1. unsupported (110) slab of rutile TiO2 (space group P42/mnm) containing 6 cation layers, 2×1 in-plane supercell, bare slab, 2 Nd replacing Ti plus 1 O vacancy in a 38 Å² cell, dopants in the topmost cation layer: r2SCAN+rVV10 (remark: not checked against measurements) solution energy (taking up hexagonal Nd2O3 and giving off rutile TiO2) 0.315 eV per Nd, change on doping in the vacuum-level step (face near the dopants minus far face) 0.08 eV